{"compound": "amorphous InGaZnO_x (In/Ga/Zn molar ratio 1/2/1)", "system": "Ga atom (neighbours O at 1.83, 1.85, 1.85 and 1.85 Å; nearest metal In at 2.99 Å; 2.72 Å from the defect) at interstitial H (charge 0; as H on metal; nearest metals Zn at 1.9 Å, Ga at 2.7 Å, Ga at 3.0 Å, Ga at 3.2 Å and Zn at 3.4 Å)", "method": "HSE06 on r2SCAN geometries", "remark": "a learned potential made the glass; the structure isn't a minimum in HSE06; this method's Ga and In couplings were 30 to 70% too small in two measured radicals; the isotropic part lacks core polarization; this form is never the stable one in HSE06", "isotropic ⁶⁹Ga hyperfine coupling [MHz]": -21.0, "principal ⁶⁹Ga hyperfine value (smallest in size) [MHz]": -18.9, "principal ⁶⁹Ga hyperfine value (middle in size) [MHz]": -21.8, "principal ⁶⁹Ga hyperfine value (largest in size) [MHz]": -22.4}